NiAl (CsCl prototype), Σ3 (112)[1-10] symmetric tilt grain boundary, Cl on Al site, Al-site substitution at the site of greatest compression, GB area per solute 0.80 nm² by DFT-r2SCAN (remark: not checked against measurements) => E_seg relative to a substitutional site in bulk NiAl (negative if bound) -0.14 eV